Calculations on ZnCu2Zr (space group Fm-3m) with r²SCAN yield a shear modulus of elasticity of 49.6 GPa, a Young's modulus E of 133 GPa, a Poisson ratio of 0.34, a density of 8.06 g/cc, a B of 137 GPa and a universal elastic anisotropy index of 0.84.

Calculations on Cu2Pt4Pd3 (space group C2/m) with r²SCAN yield a mean atomic volume of 14 Å³ per atom.

Calculations on Ti2CrTe6 (space group C2/m) with r2SCAN+rVV10 yield an average partial charge on chromium by Bader partitioning of 0.97 e, an average partial charge on titanium by Bader partitioning of 1.48 e and an average partial charge on tellurium by Bader partitioning of -0.66 e.

With r2SCAN+rVV10, we obtain for C18H16BrN (space group P-1) a CBM effective mass of 2.60 m₀.

With r2SCAN+rVV10, we obtain for AcS2 (space group P21/c) a S–S nearest-neighbor distance of 2.13 angstrom and a nearest-neighbour bond length d(Ac–S) of 2.97 angstrom.

With r2SCAN shifted to the HSE06 gap, we obtain for BiScWO6 (space group P-31c) a calculated absorption onset energy minus bandgap of 0.71 eV, a direct-transition absorption onset at α = 10 × 10⁴ cm⁻¹ of 3.76 eV, a direct absorption coefficient at 589 nm of 0.00 per μm and a η_max of an ideal 0.5 μm thick solar cell (direct transitions only) of 2.0 %.

With r²SCAN, we obtain for Pt9Sr2Ba (space group R-3m) a density of states at the Fermi energy including spin-orbit interaction of 0.51 per eV per atom.

Calculations on GaK2SbBr6 (space group R3) with r2SCAN+rVV10 shifted to the HSE06 gap yield a no(589 nm) of 2.73 and a refractive index nc at 589 nm of 2.75.